HISS gives O vacancy with added S near the amorphous SiO₂/amorphous InGaZnO₄ interface (0.3 Å from interface 1 on the amorphous SiO₂ side) (remark: one site in one model; a metastable level in HSE06; includes a wider rearrangement of the stack; its depth differs with its charge; the same calculation in HSE06 missed its lab check) an ε(+3/+2) − E_VBM, a-InGaZnO₄ of 0.46 eV and an ε(+2/+1) − E_VBM, a-InGaZnO₄ of 3.04 eV.
TASK gives near-interface C_O plus H in an a-Al₂O₃/a-InGaZnO₄ stack (6.9 Å from interface 1 on the amorphous InGaZnO₄ side) (remark: one site in one model; one charge is only metastable; the glass itself may hold the carrier; the passivant doesn't stay bonded at the defect; includes a wider rearrangement of the stack; an unsure charge correction; its depth differs with its charge; the same calculation in HSE06 missed its lab check) an ε(+7/+5) − E_VBM, a-InGaZnO₄ of 2.72 eV.